First-principles data

With r2SCAN+rVV10 with HSE06 band edges, we obtain for I4/mmm Gd2BiO2(103) on Fm-3m MgO(100) (remark: this method failed a lab check: a barrier's change between two metals on one substrate; 4f levels left out) an n-type Schottky barrier of 3.07 eV and a p-type Schottky barrier of 3.62 eV.

With r2SCAN+rVV10, we obtain for Pt(111) on CaWO4(001) (scheelite structure) (remark: this method failed a lab check: a work of adhesion's change between two substrates) an interfacial cleavage energy of 0.640 J/m², an adhesion work (no more than twice the surface energy of the metal) of 0.635 J/m² and a contact angle θ of 134 deg.

With r2SCAN+rVV10, we obtain for a film of W (110) on NbN (110) an interfacial cleavage energy of 4.46 J/m², an adhesion work (no more than twice the surface energy of the metal) of 4.46 J/m², a contact angle θ of 81.9 deg and an interfacial distance of 1.87 Å.

With r2SCAN+rVV10 with HSE06 band edges, we obtain for monolayer antimonene on IrTe2 (remark: this method failed a lab check: a barrier's change between two contacts, against spectra) an n-type Schottky barrier of 0.942 eV and a p-type Schottky barrier of 0.528 eV.

Calculations on Hf6CuSn2 (P-62m) with r2SCAN+rVV10 yield a formation energy of -0.3 eV/atom.

Calculations on Fm-3m SrF2 (111) grown on P4_2/mmc PtS (100) with r2SCAN+rVV10 yield a work of separation (WoS) of 0.588 J/m², a shortest film–substrate distance of 2.15 Å and a potential step due to the interface dipole of -1.10 eV.

With r²SCAN, we obtain for Hf3Si (P4_2/n) a cell volume per atom of 20 A^3/atom.

With HSE06 + SOC, we obtain for the interface of In0.375Ga0.625As0.875Sb0.125 with In0.125Al0.625Ga0.25As0.5Sb0.5 on InP(001) a conduction band offset (In0.125Al0.625Ga0.25As0.5Sb0.5 relative to In0.375Ga0.625As0.875Sb0.125) of 0.975 eV, a valence band offset (In0.375Ga0.625As0.875Sb0.125 relative to In0.125Al0.625Ga0.25As0.5Sb0.5) of 0.0472 eV, a calculated bandgap of In0.375Ga0.625As0.875Sb0.125 of 0.502 eV and a calculated bandgap of In0.125Al0.625Ga0.25As0.5Sb0.5 of 1.52 eV.